Simulation summary

| Compound | Space group | Method | Heat of formation [eV per atom] |
|---|---|---|---|
| Hf1 O7 Ta2 | Ima2 | DFT (PBE) | -2.99 |
| Cs1 In2 Te4 Tl1 | I422 | r2SCAN+rVV10 | -0.68 |